Calculated properties

[optB88-vdW] AuSnBi2(100) slab (Pmmn), t_film = 3.9 Å (remark: doubtful): near-Fermi-level density of states (DOS, window half-width ≈ 0.2 eV) = 0.518 states/eV per atom
[HISS+SOC] MgCdZn3Te5(010) slab (Cm), t_film = 8.8 Å: theoretical electronic band gap = 2.83 eV
[DFT-HSE06] CdSnO2 (P2_1/m): theoretical electronic band gap = 1.58 eV
[HISS] Ta2Co3Cu3(010) slab (Cm), t_film = 3.6 Å: theoretical electronic band gap = 0.00 eV
[PET-OMAD-S (machine-learned potential)] K8Na3Tl13 (R-3m), neutral K vacancy defect (12-fold site), 24-atom host supercell, chemical potentials taken from the elemental phases: E_f = 0.60 eV
[r2SCAN+D3(BJ)] WSSe (Pnma): formation energy from the elements = -0.81 eV/atom
[DFT-HSE06] InAl3PAs3(11-20) slab (P3m1), t_film = 10.1 Å: theoretical electronic band gap = 1.98 eV
[DFT-r2SCAN] CeRhPb (P-62m): near-Fermi-level density of states (DOS, window half-width ≈ 0.4 eV) = 1.058 states/eV per atom, spin polarization near E_F = 43.69 %, maximum local spin moment = 0.703 μ_B
[DFT-PBEsol] Zr5N2 (P-1), neutral O interstitial, 28-atom simulation cell: near-Fermi-level density of states (DOS, window half-width ≈ 0.4 eV) = 0.672 states/eV per atom
[r2SCAN+rVV10] ScZr3In3(0001) slab (P6_3/m), t_film = 12.2 Å: work function Φ = 3.98 eV
[DFT-r2SCAN] D019 Ti3Sn (P63/mmc), Mg substituting for Sn, 1 in 6: near-Fermi-level density of states (DOS, window half-width ≈ 0.4 eV) = 1.063 states/eV per atom
[r2SCAN+D3(BJ)] W2S3Te (Cm), 2D form, 3 ML: theoretical electronic band gap = 0.00 eV
[PET-MAD-S 1.6 (machine-learned potential)] PdPtGe (I-4m2), (100) surface, 4.0 Å film: surface energy σ = 1.37 J m-2
[MACE-MPA-0 (machine-learned potential)] Hf2TiSe2Te4 (C2/m), sheet, 1 layer (remark: doubtful: it includes the strain energy of another functional's geometry): formation energy from the elements = -0.97 eV/atom
[HISS] NaO (sodium peroxide) (Immm), (010) face, t_film = 19.4 Å: theoretical min. direct gap = 3.849 eV
[DFT-r2SCAN] Sr19YAg8Zn4 (Cm): near-Fermi-level density of states (DOS, window half-width ≈ 0.4 eV) = 0.791 states/eV per atom
[DFT-PBEsol] TiV3In2C2 (P3m1), neutral In-on-Ti antisite, 32-atom cell, from the pure elements: E_f = 3.88 eV
[vdW-DF3-opt1] Zr4Al(110) slab (I4/m), t_film = 14.9 Å (remark: doubtful: it includes the strain energy of another functional's geometry): surface energy σ = 2.15 J m-2
[DFT-HSE06] Ba2CuBiO6 (I4/mmm), neutral Cu vacancy, 40-atom cell: theoretical electronic gap between occupied and empty levels = 0.000 eV, total spin magnetic moment of the cell = 3 μ_B, maximum local spin moment = 0.329 μ_B
[r2SCAN+SOC] NaAcPb2S4(100) slab (I4/mmm), t_film = 11.8 Å (remark: doubtful: it includes the strain energy of another functional's geometry): surface energy σ = 0.31 J m-2
[BEEF-vdW] WFe5Al4 (P4/mmm): magnetic moment per atom = 0.12 μ_B/atom
[optB86b-vdW] Ni2Pd4Ge3 (Amm2) (remark: doubtful: it includes the strain energy of another functional's geometry): mixing energy relative to Pd2Ge and Ni2Ge in the P-62m structure = 71.85 meV per atom
[DFT-r2SCAN] Co2Al5 (P63/mmc), Ru substituting for Co (12-fold site), 1 in 8: near-Fermi-level density of states (DOS, window half-width ≈ 0.4 eV) = 0.334 states/eV per atom
[DFT (LDA)] CsCuAs (C2/m), neutral As vacancy, 36-atom cell: near-Fermi-level density of states (DOS, window half-width ≈ 0.4 eV) = 0.571 states/eV per atom